r²SCAN run on C3NbTa2 (Immm) finished: α²F-weighted log-average phonon energy from r2SCAN = 21.7 meV, r2SCAN London penetration depth λ_L in the clean limit = 36 nm, clean-limit coherence length (r2SCAN) = 57 nm, relative width of the superconducting gap distribution on the Fermi surface (r2SCAN functional) = 32 %, λ⟨ω²⟩ (r2SCAN) = 1171 meV²
r²SCAN run on Nb3Ni (Pm-3n) finished: α²F-weighted log-average phonon energy from r2SCAN = 16.2 meV, r2SCAN London penetration depth λ_L in the clean limit = 85 nm, clean-limit coherence length (r2SCAN) = 19 nm, relative width of the superconducting gap distribution on the Fermi surface (r2SCAN functional) = 37 %, λ⟨ω²⟩ (r2SCAN) = 291 meV²
r²SCAN run on C6Hf5Nb (C2/m) finished: α²F-weighted log-average phonon energy from r2SCAN = 35.6 meV, r2SCAN London penetration depth λ_L in the clean limit = 50 nm, clean-limit coherence length (r2SCAN) = 6789 nm, λ⟨ω²⟩ (r2SCAN) = 854 meV²